Calculated properties

transfer of one iodine atom from adsorbed Al(acac)I2 to the Al/Co-terminated CoAl(110) surface to form adsorbed Al(acac)I, acac: acetylacetonate by harmonic transition-state theory on rev-vdW-DF2 (remark: this method missed its lab check on barriers; an adsorbate has partly split; the barrier may be far too high, as the path may not begin at the reactant's lowest pose) -> log10 of the forward rate constant in s⁻¹ (200 °C) 0.9, log10 of the forward rate constant in s⁻¹ (300 °C) 2.7, log10 of the forward rate constant in s⁻¹ (400 °C) 3.9
gaseous SnF3(SMe2), name: (dimethyl sulfide)trifluorotin by ωB97M-V//ωB97X-D3(BJ) (remark: not checked against measurements) -> adiabatic electron affinity (the anion is in loosely held pieces) 3.73 eV
Ru(0001)-p(2×2)-O (θ = 1/4, hcp sites), Si atom (bonded to 2 H and 2 I, and to O of the surface) of intact adsorbed SiH2I2, coverage 0.99 per nm² by RPBE ΔSCF on r2SCAN+rVV10 geometries (remark: its lab check passed, but had no case like this; at best metastable, as a reacted form is lower) -> core-level Si 2p3/2 binding energy (from the Fermi level, calibrated to one measured line) 100.54 eV
amorphous indium gallium zinc oxide with an atomic ratio of In:Ga:Zn = 1:1:4, O atom (neighbours Zn at 1.93 Å (which has 4 O), Zn at 1.95 Å (4 O), Zn at 2.02 Å (4 O), Zn at 2.07 Å (4 O)), defect-free, quenched sample 2, rearranged to a lower form, 1 eV broadening, energy scale calibrated to ZnO's measured peak by r2SCAN with half a core hole (remark: not checked against measurements; a learned potential made the glass) -> peak cross-section of the O K-edge absorption (1st of 3 peaks) 1.05 Mb, peak cross-section of the O K-edge absorption (2nd of 3 peaks) 1.20 Mb, peak cross-section of the O K-edge absorption (3rd of 3 peaks) 0.63 Mb
PbZrO3 [Pbam], Er on Zr's site by DD-RSH-CAM (remark: this charge state isn't settled) -> distance from the Er atom to its nearest neighbour, O (charge +2) 2.20 Å, displacement of the Er atom from the lattice site (charge +2) 0.07 Å, distance from the Er atom to its nearest neighbour, O (charge +1) 2.17 Å, displacement of the Er atom from the lattice site (charge +1) 0.04 Å, distance from the Er atom to its nearest neighbour, O (charge -1) 2.14 Å, displacement of the Er atom from the lattice site (charge -1) 0.05 Å
decomposition of adsorbed Al(N(CH<sub>3</sub>)<sub>2</sub>)2Br to adsorbed Al(N(CH<sub>3</sub>)<sub>2</sub>)2 and adsorbed Br on Al<sub>3</sub>Sc(111) terminated by both Al and Sc by harmonic transition-state theory on RPBE//rev-vdW-DF2 -> log10 of the forward rate constant in s⁻¹ (200 °C) 12.4, log10 of the forward rate constant in s⁻¹ (300 °C) 12.7, log10 of the forward rate constant in s⁻¹ (400 °C) 12.9, log10 of the backward rate constant in s⁻¹ (300 °C, per site at unit coverages) 7.7, log10 of the reaction probability per collision from the gas (300 °C) -2.6
TiO<sub>2</sub>:Mg (rutile, 1 Mg_Ti + 1 V_O in 8 f.u.), lowest arrangement found, (110) film clamped to the lattice of SnO2, space group P1 by DD-PBE0 on r2SCAN+rVV10 geometries (remark: not checked against measurements; for one orientation of the dopants) -> calculated band gap 4.00 eV
amorphous HfO<sub>2</sub> with 6.7 OH groups/nm², C atom (bonded to 3 H and N; one of 8 alike) of intact adsorbed Zr(NMe2)4, coverage 0.84 per nm² by PBEsol ΔSCF on r2SCAN+rVV10 geometries (remark: not checked against measurements; one small patch, and a learned potential made the glass; at best metastable, as a reacted form is lower; a bond of the surface opens) -> core-level C 1s binding-energy shift (relative to C bonded to 3 H and N in gaseous Zr(NMe2)4) -0.50 eV